Simulation summary

Li3PS4 in I-42m, (100) surface, 8.3 Å film
functional: PBEsol0
VBM depth below vacuum: 6.88 eV